According to r2SCAN meta-GGA, LaTe on top of 4H-SiC(0001) has an interface energy of 1.91 J/m².